DFT results

SevenNet-0 (machine-learned potential) gives cubic NbTiCo4 (F-43m, No. 216) a GH of 54.69 GPa, a VRH Young's modulus of 150.1 GPa, a stiffness matrix element C11 of 254.0 GPa, a stiffness matrix element C12 of 166.6 GPa, a stiffness matrix element C44 of 63.52 GPa and a Poisson's ratio (Voigt–Reuss–Hill average) of 0.372.